When a free-standing 0.77 nm diameter [111] nanowire of ScAl (space group Pm-3m) (14 atoms per repeat, as Al7Sc7) is calculated with r²SCAN (remark: not checked against measurements; partly reconstructed from the ideal cut; magnetic here, unlike the bulk, perhaps spuriously), the energy per atom relative to the bulk crystal at 0 K is 0.945 eV atom⁻¹ and the (E − E_bulk)/A at 0 K (A the nominal surface area) is 1.51 J/m².
We ran HSE06 on a substitutional fluorine impurity at the oxygen site neighboring a substitutional indium impurity at the hafnium site in baddeleyite-type HfO2 (O site surrounded by 3 Hf atoms averaging 2.08 Å away, m_tot(q = -1) = 1 μB, m_tot(q = -2) = 0 μB) (remark: one charge is never the lowest (negative U); it has rearranged away from the named sites; one vibration describes it poorly; the host also self-traps holes; from an extrapolated curve; such barriers missed their lab check, and real ones can be far lower) and found that its nonradiative hole capture barrier in the Marcus approximation, charge state -2 before capture is 0.87 eV.
When an O atom (bonded to 2 In and 2 Zn; 3.37 Å from the defect) at interstitial H (charge +1; as a hydroxyl; nearest metals Zn at 2.5 Å, In at 2.6 Å, Zn at 2.7 Å, Ga at 2.9 Å and Zn at 2.9 Å) in amorphous multicomponent oxide with In, Ga and Zn cations in a mole ratio of 2:1:1 is calculated with r²SCAN (remark: not checked against measurements; a learned potential made the glass; includes a lasting rearrangement of the glass; without the cell's charged background, about 0.2 eV higher per unit of positive charge; with the core hole its sign may differ), the initial-state chemical shift of the O 1s binding energy from its mean in the defect-free film is -0.27 eV and the defect-induced initial-state shift in the O 1s binding energy of the same atom is 0.18 eV.
When a single adsorbed tantalum atom on (100)-oriented copper strained 1.5% in biaxial tension is calculated with r²SCAN+rVV10 (remark: functionals disagree on its spin), the energy change on exchange with a surface atom is -1.506 eV.
We ran ωB97M-V/C-PCM//B3LYP-D4 with no outer waters and a literature proton hydration energy on the aqueous reaction [Ce(SO4)(H2O)7]2+ + H2O ⇄ [Ce(SO4)(OH)(H2O)7]+ + H+ (ligand, in any protonation state: sulfate) (remark: the same calculation in ωB97M-V/SMD missed its lab check) and found that its pKa (25 °C) is -11.4.
When one Zn adatom at the triangular-microfaceted B step of the Al(111) surface is calculated with PBEsol (remark: the same calculation in r2SCAN+rVV10 missed its lab check on barriers), the energy barrier for adatom hops across the upper terrace is 0.085 eV, the step-edge diffusion barrier (hopping along the step's foot) is 0.306 eV, the E_hop for descent over the step (from the upper edge) is 0.089 eV, the additional step-edge barrier for hopping down, taken as descent saddle energy minus terrace saddle energy is 0.104 eV, the descent saddle-point energy for the exchange mechanism, relative to the upper-edge adsorption site is 0.009 eV and the excess energy of the exchange-descent transition state over the terrace-diffusion transition state is 0.024 eV.
We ran LAK on r²SCAN geometries on an O vacancy with one H 2.7 Å away (charge 0; as H on metal; the missing O was bonded to 1 In, 1 Ga and 1 Zn; the metals nearest to the vacant site are In at 2.0 Å, Zn at 2.1 Å, Zn at 2.3 Å, Zn at 3.1 Å and In at 3.2 Å) in InGaZnO4 (amorphous) (remark: not checked against measurements; a learned potential made the glass; the structure isn't a minimum in HSE06; it may ionize in a larger cell; this form is never the stable one in HSE06) and found that its rms EPR linewidth ΔB_rms (whole pattern, In, Ga and H hyperfine structure) is 527.8 mT, its standard deviation of the full EPR spectrum due to In, Ga and H hyperfine splittings excluding the largest-contributing nucleus is 32.3 mT and its spin delocalization (participation ratio, fraction of the ~170-atom cell) is 0.043.
We ran r²SCAN on a substitutional nitrogen impurity at the oxygen site in bixbyite In2O3 (μ_tot(q = +2) = 1 μB, μ_tot(q = +1) = 0 μB) (remark: one charge is never the lowest (negative U); this method missed its lab check) and found that its ε(2+/+) − E_v is 0.76 eV and its E_c − ε(2+/+) is 0.90 eV.